Calculated properties

We ran PBEsol, for the best-conducting or the mean polarisation on MgIrSn intermetallic (F-43m) (wavelength: 633, thickness: 10) (remark: above a zero of ε1 at 4.00 eV that is too damped to count) and found that its energy of the lowest-lying plasmon mode for the most conducting or the mean polarization is 14.39 eV.
We ran r2SCAN+rVV10, for the best-conducting or the mean polarisation on KNa4In2 intermetallic (Pmmn) and found that its energy of the lowest-lying plasmon mode for the most conducting or the mean polarization is 8.33 eV.
When Li3OsO4 (lithium osmium oxide) (Cmmm) is calculated with r2SCAN, for the best-conducting or the mean polarisation, the energy of the lowest-lying plasmon mode for the most conducting or the mean polarization is 1.06 eV.
When K2PtBi2 (Cmcm) is calculated with r2SCAN+rVV10, for the best-conducting or the mean polarisation, the energy of the lowest-lying plasmon mode for the most conducting or the mean polarization is 10.21 eV.
We ran r2SCAN, for the best-conducting or the mean polarisation on SrCu2Si (strontium copper silicide) (R-3m) and found that its energy of the lowest-lying plasmon mode for the most conducting or the mean polarization is 2.67 eV.
When LuSbTe (P4/nmm) is calculated with r2SCAN+rVV10, for the best-conducting or the mean polarisation, the energy of the lowest-lying plasmon mode for the most conducting or the mean polarization is 17.26 eV.
We ran r2SCAN, for the best-conducting or the mean polarisation on NiAs-type IrSn and found that its energy of the lowest-lying plasmon mode for the most conducting or the mean polarization is 16.34 eV.
We ran r2SCAN, for the best-conducting or the mean polarisation on Nb4C3 (niobium carbide) (R-3m) (remark: above a zero of ε1 at 1.16 eV that is too damped to count) and found that its energy of the lowest-lying plasmon mode for the most conducting or the mean polarization is 22.85 eV.